Task: estimate the r2SCAN meta-GGA result for an O₂Si≡Si• centre near the SiO2/Si(110) interface (1.4 Å into the amorphous SiO2 from interface 1, total charge 0, reaction: Si-Cl + H2O → Si-OH + HCl) (remark: one path at one site in one model; not checked against measurements).
Answer: initial-state energy relative to the isolated neutral passivated site and gas-phase H2O -0.27 eV and final-state energy relative to the isolated neutral passivated site and gas-phase H2O -0.31 eV

Task: estimate the r2SCAN meta-GGA result for a Si dangling bond (backed by three Si) near the interface of HfO2 on Si(001) (0.7 Å into the Si from interface 2, the lower (001) face of Si against HfO2, total charge 0, reaction: Si-H + H2O → Si-OH + H2) (remark: one path at one site in one model; an end point may not be fully relaxed; not checked against measurements).
Answer: initial-state energy relative to the isolated neutral passivated site and gas-phase H2O -0.72 eV

Q: What does HSE06 hybrid DFT give for a Ge dangling bond (backed by three O) near the interface of GeO2 on Ge(001) (3.7 Å into the amorphous GeO2 from interface 2, total charge 0, reaction: Ge-Cl + H2O → Ge-OH + HCl) (remark: one path at one site in one model; not checked against measurements)?
A: The initial-state energy relative to the isolated neutral passivated site and gas-phase H2O is 0.21 eV, the transition-state energy ETS referenced to the isolated neutral passivated dangling bond and H2O(g) is 0.87 eV and the final-state energy relative to the isolated neutral passivated site and gas-phase H2O is -0.20 eV.

Q: What does r2SCAN+rVV10 give for a silicon dangling bond with back bonds to two oxygen atoms and one silicon atom near the interface of SiO2 with Si0.75Ge0.25(110) strained to match the silicon lattice (1.4 Å into the amorphous SiO2 from interface 1, total charge 0, reaction: Si-Cl + H2O → Si-OH + HCl) (remark: one path at one site in one model; not checked against measurements)?
A: The initial-state energy relative to the isolated neutral passivated site and gas-phase H2O is -0.47 eV and the final-state energy relative to the isolated neutral passivated site and gas-phase H2O is -0.50 eV.

Q: What does HSE06 hybrid DFT give for a near-interfacial As-centered dangling bond (back-bond atoms: 2 Ga) in Al2O3-covered, As-terminated GaAs(001) (0.7 Å into the GaAs from interface 1, the upper As-terminated (001) face of GaAs against Al2O3, total charge 0, reaction: among the atoms of As-H + H2O, a step that breaks As-H and O-H and forms As-As, Al-O and H-H) (remark: one path at one site in one model; not checked against measurements)?
A: The initial-state energy relative to the isolated neutral passivated site and gas-phase H2O is -0.24 eV and the final-state energy relative to the isolated neutral passivated site and gas-phase H2O is -0.83 eV.

Task: estimate the HISS result for Ge dangling bond back-bonded to two Ge and one O near the Al2O3/Ge(001) interface (0.3 Å into the Ge from interface 2, the lower (001) face of Ge against Al2O3, total charge 0, reaction: Ge-H + H2O → Ge-OH + H2) (remark: one path at one site in one model; not checked against measurements).
Answer: initial-state energy relative to the isolated neutral passivated site and gas-phase H2O 0.39 eV, transition-state energy ETS referenced to the isolated neutral passivated dangling bond and H2O(g) 2.33 eV and final-state energy relative to the isolated neutral passivated site and gas-phase H2O 1.38 eV

Q: What does RPBE give for an unsaturated bond on a Si atom bonded to three other Si atoms, close to the interface of HfSiO4 on Si(001) (0.5 Å into the Si from interface 2, the lower (001) face of Si against HfSiO4, total charge 0, reaction: Si-H + H2O → Si-OH + H2) (remark: one path at one site in one model; not checked against measurements)?
A: The initial-state energy relative to the isolated neutral passivated site and gas-phase H2O is 0.56 eV, the transition-state energy ETS referenced to the isolated neutral passivated dangling bond and H2O(g) is 1.72 eV and the final-state energy relative to the isolated neutral passivated site and gas-phase H2O is 0.04 eV.